[r²SCAN+rVV10] amorphous SiO2 with 4.1 OH/nm², band of the antisymmetric C-H stretch of CH3 bonded to O (4 modes per cell) at the reacting site after the step O-H* + SiPh(OMe)3 → O-SiPh(OMe)2* + MeOH, 1.5 nm² cell (remark: not checked against measurements; one small patch, and a learned potential made the glass; the product may have lower forms): surface-normal component of the infrared intensity per cell = 28 km/mol
[PBEsol] Si(110) slab with H atoms on the remaining surface sites, band of the Si-H stretch of SiH bonded to three Si (2 modes per cell) at the reacting site before the step Si2H6(g) → SiH3* + SiH3* (at two bonded surface atoms (bare Ge and bare Ge)), 1.3 nm² cell (remark: not checked against measurements): surface-normal component of the infrared intensity per cell = 17 km/mol
[rev-vdW-DF2] β-Si3N4(0001) functionalized with NH2 at 6.0/nm² and NH at 6.0/nm², band of the Si-N stretch of NH2 bonded to Si (mixed with the motion of the slab's own bonds; 2 modes per cell) at the reacting site before the step N-H* + SiMe2(NMe2)2 → N-SiMe2(NMe2)* + HNMe2, 1.5 nm² cell (remark: not checked against measurements): surface-normal component of the infrared intensity per cell = 40 km/mol
[rev-vdW-DF2] Ru(0001) (clean), band of the antisymmetric deformation of CH3 bonded to N (mixed with the umbrella of CH3 bonded to N; the higher in wavenumber of 2 such; 15 modes per cell) at the reacting site after the step Hf(NMe2)4 → Hf(NMe2)3* + NMe2*, 1.0 nm² cell (remark: not checked against measurements; the product may have lower forms): surface-normal component of the infrared intensity per cell = 9.4 km/mol
[PBEsol] hydroxylated (-111) surface of monoclinic HfO2 with 2.3 terminal OH/nm² and 2.3 bridging OH/nm², band of the O-H stretch of hydrogen-bonded OH bonded to two Hf (the highest in wavenumber of 3 such; one mode per cell) at the reacting site after the step (O)2HfCl2* + H2O → (O)2HfCl(OH)* + HCl (earlier: HfCl4 binds at O-H and loses Cl as HCl, then the grafted group loses Cl as HCl to another O-H), 1.3 nm² cell (remark: not checked against measurements; the product may have lower forms): surface-normal component of the infrared intensity per cell = 67 km/mol
[PBEsol] Cu(111) (clean), band of the antisymmetric C-H stretch of CH3 bonded to C (the higher in wavenumber of 2 such; one mode per cell) at the reacting site after the step EtSH → SEt* + H* (EtSH dissociates at a bond to H), 0.9 nm² cell (remark: not checked against measurements; the product may have lower forms): surface-normal component of the infrared intensity per cell = 0.3 km/mol
[r²SCAN+rVV10] hydroxylated α-Al2O3(0001) (15.3 bridging OH/nm²), band of the Hf-O stretch of O bonded to C and Hf (mixed with the motion of the slab's own bonds; one mode per cell) at the reacting site after the step O-H* + Hf(OMe)4 → O-Hf(OMe)3* + MeOH, 1.4 nm² cell (remark: not checked against measurements; the product may have lower forms; less sure, as it couples to atoms that were held): surface-normal component of the infrared intensity per cell = 7.9 km/mol